Calculated properties

formula; method; remark; log₁₀ of the rate coefficient in cm³ molecule⁻¹ s⁻¹ at 100 °C in the high-pressure limit; log₁₀ of the rate coefficient in cm³ molecule⁻¹ s⁻¹ at 200 °C in the high-pressure limit; log₁₀ of the rate coefficient in cm³ molecule⁻¹ s⁻¹ at 300 °C in the high-pressure limit; log₁₀ of the rate coefficient in cm³ molecule⁻¹ s⁻¹ at 400 °C in the high-pressure limit
gas-phase ligand-exchange reaction Pt(CH3)2F4 + Al(CH3)3 → Pt(CH3)3F3 + Al(CH3)2F; transition-state theory with Eckart tunneling on PBE0-D3(BJ)//ωB97X-D3(BJ); "not checked against measurements; the pair may be trapped as a complex"; -21.6; -20.4; -19.6; -19.0